(110)-oriented copper with 5.6 × 10¹⁴ bromine atoms/cm² added to its bare surface, recoil ejection of Br from the surface, topmost Br, bonded to 2 Cu atoms of the slab, initial velocity along the outward normal, 0.72 nm² supercell, T = 0 K
functional: DFT (r2SCAN)
remark: this method missed its lab check on differences between elements' cohesive energies
energy cost of removing a neutral bromine atom with all atomic positions fixed: 3.37 eV

a-InGaO (In:Ga = 1:5), Ga atom (bonded to 4 O; to 5 O without the defect; 2.36 Å from the defect) at an O vacancy holding two H (charge 0; as two H on metals; the missing O was bonded to 1 In and 2 Ga; nearest metals Ga at 2.0 Å, In at 2.0 Å, Ga at 2.4 Å, Ga at 3.0 Å and Ga at 3.2 Å)
functional: LAK on r2SCAN geometries
remark: such values missed their lab check; a learned potential made the glass
⁷¹Ga quadrupolar coupling constant C_Q: 41.8 MHz

amorphous SiO₂ with 4.1 OH/nm², band of the wag of CH2 bonded to C and N (mixed with the umbrella of CH3 bonded to C; 2 modes per cell) at the reacting site before the step (O)2Hf(NEtMe)2* + H2O → (O)2Hf(NEtMe)(OH)* + HNEtMe (earlier: Hf(NEtMe)4 binds at O-H and loses NEtMe as HNEtMe, then the grafted group loses NEtMe as HNEtMe to another O-H), 1.5 nm² surface cell
functional: DFT-PBEsol
remark: such values missed their lab check in r2SCAN+rVV10; one small patch, and a learned potential made the glass
harmonic vibrational frequency (intensity-weighted average): 1315 cm-1

HCOOH(a) → COOH(a) + H(a) on Ru(0001) precovered with 0.6 p-cymene/nm², 1.59 nm² cell, cymene: p-cymene
functional: rev-vdW-DF2
TS C···H distance (bond cleavage): 1.37 Å
magnitude of the imaginary vibrational wavenumber at the saddle point, slab kept rigid: 365 cm-1
net atomic Bader charges summed over the adsorbate in the transition state: -0.59 e
ZPE(TS) − ZPE(reactant state): -0.13 eV